Calculated properties

When Ni4Sc3Si4 in Immm is calculated with DFT-r2SCAN, the root-mean-square displacement of Sc along one axis at 0 K is 0.044 Å, the root-mean-square displacement of Ni along one axis at 0 K is 0.041 Å and the root-mean-square displacement of Si along one axis at 0 K is 0.046 Å.
When AsBiTe3 in P2_1/m is calculated with HSE06 + SOC, the Seebeck coefficient along the maximum-conductivity direction at zero doping and T = 300 K is 11 μV K⁻¹, the Seebeck coefficient along the maximum-conductivity direction at zero doping and T = 600 K is -69 μV K⁻¹, the Seebeck coefficient along the maximum-conductivity direction at zero doping and T = 900 K is -73 μV K⁻¹, the Seebeck coeff. (intrinsic, 2nd most conductive direction, 300 K) is -19 μV K⁻¹, the Seebeck coeff. (intrinsic, 2nd most conductive direction, 600 K) is -130 μV K⁻¹ and the Seebeck coeff. (intrinsic, 2nd most conductive direction, 900 K) is -141 μV K⁻¹.
When LiRh3 in Imm2 is calculated with DFT-r2SCAN, the temperature coefficient of resistivity at 300 K is 0.37 % per K, the resistivity ρ at T = 77 K is 1.5 μΩ-cm, the ρ_wire (8 nm, 300 K, best of three axes) is 10 μΩ-cm, the current-weighted carrier mean free path ℓ (300 K) is 6.3 nm, the Drude relaxation time at 300 K is 10 fs and the electronic contribution to the thermal conductivity at 300 K (Wiedemann–Franz law) is 66 W/(m K).
We ran r2SCAN+U on LiGaV4O8 in I-4 and found that its O c-axis RMS displacement at 298 K is 0.069 Å and its rms thermal displacement of O atoms normal to the c axis at 298 K is 0.070 Å.
We ran r2SCAN + SOC on Mg3Sb2 (magnesium antimonide) in P-3m1 (remark: The undoped crystal's own electrons and holes change the coefficient by 10 μV/K or more up to 10¹⁸ per cm³ at 600 K and up to 10¹⁹ at 900 K, and the second set's often at heavier doping and lower temperature too. Those values, of which some even have their sign reversed, hang on the gap, and on giving electrons and holes the same relaxation time. r2SCAN usually makes a gap too narrow. HSE06 gives these bands a gap of 0.48 eV) and found that its 300 K thermoelectric power (TEP) without doping is -132 μV K⁻¹, its 600 K thermoelectric power (TEP) without doping is -160 μV K⁻¹ and its 900 K thermoelectric power (TEP) without doping is -163 μV K⁻¹.
We ran DFT-r2SCAN on LaGe (lanthanum monogermanide) in Cmcm and found that its axial thermal expansivity (1/a)(da/dT) at 300 K is -7.1 ppm/K, its thermal expansion coefficient along the b axis at 300 K is 37.0 ppm/K and its lattice thermal expansion coefficient (1/c)(dc/dT) at 300 K is 12.2 ppm/K.
When B2CaS4 in Pbcn is calculated with DFT-r2SCAN, the root-mean-square displacement of Ca along one axis at 0 K is 0.064 Å, the root-mean-square displacement of B along one axis at 0 K is 0.063 Å and the root-mean-square displacement of S along one axis at 0 K is 0.060 Å.
We ran PBEsol+U on Ba2O9V3 in P2_1 (remark: signs depend on the cell's orientation) and found that its e14 is -0.13 C/m2, its e16 is 0.10 C/m2, its e21 is 0.42 C/m2, its e22 is -0.33 C/m2, its e23 is 0.01 C/m2 and its e25 is 0.04 C/m2.
We ran r2SCAN + SOC on holes in TiSn4O10 in P-1 and found that its Seebeck coefficient S at T = 600 K and doping concentration 1e+18 cm⁻³ is 642 μV K⁻¹, its Seebeck coefficient S at T = 600 K and doping concentration 1e+19 cm⁻³ is 444 μV K⁻¹, its Seebeck coefficient S at T = 600 K and doping concentration 1e+20 cm⁻³ is 251 μV K⁻¹ and its Seebeck coefficient S at T = 600 K and doping concentration 1e+21 cm⁻³ is 95 μV K⁻¹.
When conduction-band electrons in ordered Bi2Se1.5S1.5 in Pmc2_1 is calculated with r2SCAN + SOC (remark: The undoped crystal's own electrons and holes change the coefficient by 10 μV/K or more up to 10¹⁸ per cm³ at 900 K, and the second set's often at heavier doping and lower temperature too. Those values hang on the gap, and on giving electrons and holes the same relaxation time. r2SCAN usually makes a gap too narrow. HSE06 gives these bands a gap of 1.11 eV), the largest ratio of power factor to scattering time at 300 K is 6.2 ×10¹⁰ W/(m K² s), the largest ratio of power factor to scattering time at 600 K is 12 ×10¹⁰ W/(m K² s) and the largest ratio of power factor to scattering time at 900 K is 16 ×10¹⁰ W/(m K² s).
We ran r2SCAN + SOC on valence-band holes in ordered Mg0.5Cd0.5Te0.75Se0.25 in C2 and found that its Seebeck coefficient S at T = 600 K and doping concentration 1e+18 cm⁻³ is 617 μV K⁻¹, its Seebeck coefficient S at T = 600 K and doping concentration 1e+19 cm⁻³ is 420 μV K⁻¹, its Seebeck coefficient S at T = 600 K and doping concentration 1e+20 cm⁻³ is 234 μV K⁻¹ and its Seebeck coefficient S at T = 600 K and doping concentration 1e+21 cm⁻³ is 91 μV K⁻¹.
When Li14N6O3P2 in P-3 (at 600 K) is calculated with DFT-r2SCAN, the a-axis lattice thermal conductivity is 4.1 W/(m K), the lattice thermal conductivity κl in the b direction is 4.1 W/(m K) and the LTC along the c-axis is 3.6 W/(m K).